Simulation summary

1. iron titanium oxide (Fe2TiO5) [C2/c]: r2SCAN+U bulk modulus 205 GPa
2. titanium tungsten molybdenum oxide (TiWMoO8) [P2_1]: HSE06, on the structure from r2SCAN+rVV10, of the electrons alone, at long wavelengths birefringence Δn calculated with HSE06 0.168, HSE06 refractive index 2.330
3. tantalum tungsten nitride (Ta3WN4) [P-6m2]: r²SCAN ρ(300 K) 28.2 μΩ·cm
4. silver cadmium phosphide (AgCd4P11) [F-43m], (1 1 0)-oriented surface: r²SCAN surface formation energy 0.25 J/m2
5. cadmium zinc iodide (CdZnI4) [I4_1cd], (1 0 0)-oriented surface: r²SCAN VBM depth below vacuum 6.27 eV
6. Sc-Hf-Os-Ir compound Sc3Hf3Os4Ir2 [P-3m1]: PBEsol electrical resistivity of a square nanowire 8 nm wide at 300 K (with SOC) 26.7 μΩ·cm
7. Sr2AgInAsPH2 [R3m]: r²SCAN modulus of rigidity 27 GPa, modulus of elasticity 67 GPa
8. Mo5NiSi2 [P-4m2]: r²SCAN bulk modulus 251 GPa
9. zirconium aluminum carbide (Zr4Al5C7) [P6_3/mmc]: r2SCAN+rVV10 modulus of rigidity 156 GPa, modulus of elasticity 372 GPa
10. HfZnGa2 [P4/mmm]: r²SCAN average volume per atom 16.1 Å^3/atom
11. omeiite (OsAs2) [Pnnm], temperature: 300, bands: hse06, carriers: electrons, doping: 19: perturbation theory (r2SCAN) electronic dielectric constant supplied to AMSET 17.9
12. γ-CuI: HSE06 calculated min. direct gap 2.72 eV; vs lab value: band gap = 3.1 eV (zincblende)
13. lithium tantalum oxide (Li3TaO4) [P2/c]: HSE06, on the structure from r2SCAN, of the electrons alone, at long wavelengths birefringence Δn calculated with HSE06 0.146, HSE06 refractive index 1.862
14. La3YNi2TiSnO12 [P2_1/m]: a learned potential, harmonic, on a structure that the potential relaxed and DFT didn't MLIP-predicted lowest ω_opt(Γ) (< 0 if imaginary) 44 cm-1, ML-potential frequency of the top Gamma-point phonon excluding the LO shift 724 cm-1, lowest vibrational wavenumber among modes that double the unit cell (machine-learned force field, negative when imaginary) 36 cm-1, largest imaginary phonon frequency from a machine-learning potential (given as negative, 0 if none) 0 cm-1, phonon ω_max (MLIP) 725 cm-1, average vibrational frequency calculated with a machine-learned force field 326 cm-1
15. aluminum oxide (Al2O3) [C2/m]: r²SCAN bulk modulus 173 GPa; vs lab value: Al2O3 (R-3c): bulk modulus = 250 GPa (ceramic, 293 K, 99.8% Al2O3, 0.2% MgO, 96% dense)
16. P2S3 [P2_1]: HSE06 calculated electronic band gap 2.83 eV